DFT results

C15 Pd₂Ca (space group Fd-3m) was studied in DFT (PBE), where its electronic density of states near the Fermi level (within about 0.4 eV) equals 0.509 states/eV per atom.
Cr₃NbTa₂N₆ (space group P31m) was studied in DFT (r2SCAN), where its electronic density of states near the Fermi level (within about 0.4 eV) equals 0.433 states/eV per atom, its spin polarisation near the Fermi level equals 2.54 %, its maximum local spin moment equals 2.234 μ_B and its mixing energy relative to NbCrN₂ and TaCrN₂ in the P3m1 structure equals -2.663 meV/atom.
Within TPSS, Fe substituting for Co in NiCoO2 (space group R-3m) (1 in 7) is found to have an electronic density of states near the Fermi level (within about 0.4 eV) of 0.517 states/eV per atom, a spin polarisation near the Fermi level of -13.90 %, a net spin magnetic moment per cell of 0.844 μ_B and a maximum local spin moment of 1.054 μ_B.
A substitutional tin impurity at the zirconium site (site 1 of 4) in Zr₈N₅ (space group P-4m2) (12.5% Sn) was studied in DFT (PBEsol), where its electronic density of states near the Fermi level (within about 0.4 eV) equals 0.480 states/eV per atom.